DFT results

* HfZr₂V₂N₅ [R3̄m], neutral nitrogen vacancy defect (Va_N) (next to 3 Hf and 3 V), 40-atom supercell, elemental reference states: DFT (r2SCAN) (remark: doubtful: the cells may be in different spin or electronic states, so their differences needn't come from the stated change) defect formation enthalpy ΔH_f 1.23 eV
* V₃WC₄ [Fmm2]: r²SCAN-L DOS within ~0.4 eV of E_F 0.767 states/eV per atom
* AgAlTe₂ [I4̄2d], tin-for-tellurium substitution (Sn_Te), substituted fraction x = 1/16: hybrid DFT (HSE06) (remark: doubtful: it includes the strain energy of another functional's geometry) substitutional energy 2.47 eV
* ordered Sn₀.₄Ge₀.₆ [C2/m], neutral lithium interstitial defect (Liᵢ), 30-atom supercell: DFT (PBEsol) DOS within ~0.4 eV of E_F 0.222 states/eV per atom
* TaW₂Mo [P4mm]: DFT (PBEsol) DOS within ~0.2 eV of E_F 0.414 states/eV per atom, mean Fermi speed 7.529 10⁵ m/s, isotropic shear modulus μ (Hill approximation) 127.5 GPa, Young's modulus (Voigt–Reuss–Hill average) 332.6 GPa, C11 484.3 GPa, C12 185.3 GPa
* SnSi₅ [P3m1], boron-for-silicon substitution (B_Si) (site 1 of 10), substituted fraction x = 1/30: DFT (r2SCAN) substitutional energy 0.08 eV
* α-Ta₂C [P3̄m1], sulfur-for-carbon substitution (S_C), substituted fraction x = 1/9: DFT (r2SCAN) DOS within ~0.4 eV of E_F 0.319 states/eV per atom
* TiSnPt2S8 [P3m1], neutral Pt vacancy (site 1 of 2), 36-atom cell: DFT (r2SCAN) (remark: doubtful: the moment doesn't fit the electron count, so bands are partly filled on this k-mesh) total magnetization of the cell 2.768 μB, maximum atom-resolved spin moment 0.461 μB
* TaNb2Ge2 [P4/mbm], (100) surface, 3.4 Å film: DFT (PBEsol) surface energy σ 2.51 J/m2
* (101̄1)-oriented Ta₁₂Cr surface [R3̄m], d_slab = 9.2 Å: HSE12 calculated energy gap 0.00 eV
* CsScTl2Cl6 [R3]: HISS calculated maximum bandgap in the neighbourhood of the Fermi energy 5.228 eV, calculated HOMO-LUMO gap 5.228 eV
* (100)-oriented Rh₃Cu surface [I4/mmm], d_slab = 5.6 Å: DFT (r2SCAN) (remark: doubtful) DOS within ~0.2 eV of E_F 1.571 states/eV per atom
* (001)-oriented TiW₂ surface [I4/mmm], d_slab = 9.5 Å: DFT (LDA) workfunction 4.36 eV
* CaPt4Al6 [P-6m2], In substituting for Al (5-fold site), 1 in 18: optB88-vdW (remark: doubtful: it includes the strain energy of another functional's geometry) substitutional energy 1.40 eV
* (110)-oriented ScAgZn₂ surface [Fm3̄m], d_slab = 9.0 Å: DFT (LDA) DOS within ~0.2 eV of E_F 0.448 states/eV per atom
* Cd₂ZnS₂Te [Cm]: DFT (PBEsol) formation energy per atom -0.56 eV atom⁻¹